Task: estimate the DFT-r2SCAN result for Ba₂Pb (Pnma).
Answer: formation enthalpy -0.74 eV per atom
Experimentally, it has a formation enthalpy of -201 kJ/mol.

Q: What does DFT-r2SCAN give for TbMn₂Si₂ (I4/mmm)?
A: The formation enthalpy is -0.64 eV per atom.